First-principles data

According to r²SCAN, an O atom (of a hydroxyl; neighbours Zn at 1.96 Å (which has 4 O), Ga at 2.01 Å (4 O); H at 0.980 Å; 0.98 Å from the defect) at interstitial H (charge -1; as a hydroxyl; nearest metals Ga at 2.6 Å, Zn at 2.6 Å, Zn at 2.7 Å, In at 3.0 Å and Ga at 3.2 Å) in amorphous form of InGaZnO₄ (remark: not checked against measurements; a learned potential made the glass; it may ionize in a larger cell; metals trap two of the electrons, and in HSE06 such forms are almost never as stable as charge +1; includes a lasting rearrangement of the glass; without the cell's charged background, about 0.2 eV higher per unit of positive charge; with the core hole its sign may differ) has an initial-state O 1s binding-energy shift (relative to its element's mean in the defect-free film) of -0.13 eV and an initial-state O 1s binding-energy shift (relative to the same atom without the defect) of -0.15 eV.